rev-vdW-DF2 predicts that an ordered monolayer of the amine C12H27N (R-NH2 → RNH2*, R = dodecyl) on clean (1̄11) surface of monoclinic HfO₂ (4.58 molecules per nm², 2 per cell) (remark: this kind of calculation missed its lab check) has a monolayer thickness (from the uncoated surface's top atom to the molecules', not counting H) of 12.7 Å.
rev-vdW-DF2 predicts that an ordered monolayer of the phosphonic acid C10H6F17O3P (R-PO(OH)2 → RPO3H* + ½ H2, R = 1H,1H,2H,2H-perfluorodecyl) on bare Cu(100) surface (2.25 molecules per nm², 1 per cell) (remark: this kind of calculation missed its lab check) has a monolayer thickness (from the uncoated surface's top atom to the molecules', not counting H) of 11.1 Å.